DFT results

At the r²SCAN+D4 level, the (100) surface of MgCdS2 (P-4m2) (18.3 Å film) shows an electron affinity of 3.79 eV.
At the HISS level, an ultrathin sheet of Sb6Se4Te5 (C2/m, monoclinic) (2 layers thick) shows an electron affinity of 4.59 eV.
According to DFT-LDA, the Mo(W) defect in Zn6W (Fm-3m, cubic) (1 out of 4) has a density of states within about 0.4 eV of the Fermi level of 0.597 states/eV per atom.
At the DFT-LDA level, the (001) surface of AuGaTe3 (P-1) (12.5 Å film) (remark: doubtful: it includes the strain energy of another functional's geometry) shows a surface energy of 0.35 J/m².
According to r²SCAN+rVV10, Al2CuPd (Fm-3m, cubic) has a density of states within about 0.4 eV of the Fermi level of 0.190 states/eV per atom.
According to GGA-PBEsol, the (110) surface of MnCo3Al4 (P4/mmm) (4.0 Å film) has a mean distance to the nearest neighbour of 2.448 Å, a distance between the film's outermost nuclei of 2.347 Å and a shortest distance between two atoms of 2.414 Å.
At the GGA-PBEsol level, Sc8Ni6InSn (P2/m) shows a bulk modulus of 106 GPa.
At the mBEEF level, the V(N)⁰ defect (site 2 of 6) in AlGa3N3P (P3m1, trigonal) (48-atom supercell) shows a density of states within about 0.4 eV of the Fermi level of 0.100 states/eV per atom.
At the AM05 level, the Ge(Mg)⁰ defect (14-fold site) in SnRh4Mg2Ge (P4/mmm, tetragonal) (32-atom supercell, elemental reference states) (remark: doubtful: it includes the strain energy of another functional's geometry) shows a defect formation energy of 1.02 eV.
At the r2SCAN meta-GGA level, In2TaTi3C2(11-20) surface (P3m1, trigonal) (6.2 Å thick) shows a density of states within about 0.2 eV of the Fermi level of 0.615 states/eV per atom.
At the PET-OMat-S (machine-learned potential) level, Sn3GeCSi7 (Cm, monoclinic) shows an energy of formation of 0.24 eV per atom.
At the r2SCAN meta-GGA level, InMnHf2 (P4/mmm, tetragonal) shows a lattice constant a of 3.211 Å, a lattice constant c of 7.155 Å, a density of 11.86 g/cm³, a mean distance to the nearest neighbour of 2.810 Å and a shortest distance between two atoms of 2.722 Å.
According to SevenNet-0 (machine-learned potential), GaAlY4Ca2O2 (I4/mmm, tetragonal) has a bulk modulus of 82 GPa.
At the r2SCAN meta-GGA level, ScYRb2S4(11-20) surface (P-3m1, trigonal) (5.9 Å thick) shows a surface energy of 0.67 J/m².
At the r2SCAN meta-GGA level, Ag2Au6Ge(010) surface (Cmmm, orthorhombic) (14.1 Å thick) shows a work function of 4.93 eV.
According to HSE06 hybrid DFT, In2GeS(110) surface (I-42d, tetragonal) (4.2 Å thick) has an ionization potential of 5.31 eV.